* tetragonal Au2FeNi [P4mm, No. 99]: r2SCAN meta-GGA nearest neighbours (Fe–Ni) 2.41 Å, nearest neighbours (Ni–Au) 2.68 Å, nearest neighbours (Fe–Au) 2.73 Å
* triclinic Cl8Co2KMg [P-1, No. 2]: r2SCAN+U+rVV10 nearest neighbours (Co–Cl) 2.21 Å, nearest neighbours (Mg–Cl) 2.48 Å, nearest neighbours (K–Cl) 3.44 Å
* trigonal Br6NpRbSr [P-31c, No. 163]: r2SCAN+rVV10 nearest neighbours (Np–Br) 2.90 Å, nearest neighbours (Sr–Br) 3.03 Å, nearest neighbours (Rb–Br) 3.39 Å
* monoclinic BaSe4SiSr [P21/m, No. 11]: r2SCAN+rVV10 nearest neighbours (Si–Se) 2.26 Å, nearest neighbours (Sr–Se) 3.15 Å, nearest neighbours (Ba–Se) 3.21 Å